DFT results

* Ga at the Cu(111)/Ta2N(0001) coincidence interface (trigonal Ta2N, Ta-terminated), one solute atom per 0.72 nm², matched at 13:9 surface cells, rotated by 13.9°, Ta2N strained by -1.2% and -1.2%: RPBE (remark: not checked against measurements; an idealized interface, with no sites tried inside the Ta2N) E_seg at the most favorable segregation site, relative to a substitutional site in bulk Cu (negative if bound) -0.14 eV
* La segregated at the Σ3 (111)[1-10] symmetric tilt grain boundary in fcc Cu, substituting for Cu on the boundary plane, one solute atom per 0.66 nm²: DFT (r2SCAN) (remark: this method missed its lab check) solute segregation energy, referenced to a substitutional site in bulk Cu (negative values favour segregation) 0.17 eV
* Mg-segregated Cu(111)/3C-SiC(-1-1-1) coincidence interface, C-terminated, substituting for Cu 0.7 Å from the interface plane, one solute atom per 0.72 nm², matched at 13:9 surface cells, rotated by 13.9°, SiC strained by -1.4% and -1.4%: DFT (r2SCAN) (remark: not checked against measurements; an idealized interface, with no sites tried inside the SiC) solute segregation energy, referenced to a substitutional site in bulk Cu (negative values favour segregation) -0.69 eV
* Ca impurity at the coincidence-matched Cu(111)/Ta(110) (bcc) heterointerface, substituting on the most compressed Cu site, one solute atom per 0.78 nm², matched at 14:10 surface cells, rotated by 10.2°, Ta strained by 3.1% and -2.7%: DFT (r2SCAN) (remark: not checked against measurements; an idealized interface, with no sites tried inside the Ta) solute segregation energy, referenced to a substitutional site in bulk Cu (negative values favour segregation) 0.19 eV
* W at the Cu(111)/TaN(0001) coincidence interface with Ta-terminated WC-type TaN, substituting for Cu 1.1 Å from the interface plane, one solute atom per 0.66 nm², matched at 4:3 surface cells, rotated by 30°, TaN strained by -0.6% and -0.6%: DFT (r2SCAN) (remark: not checked against measurements; an idealized interface, with no sites tried inside the TaN) solute segregation energy, referenced to a substitutional site in bulk Cu (negative values favour segregation) -0.71 eV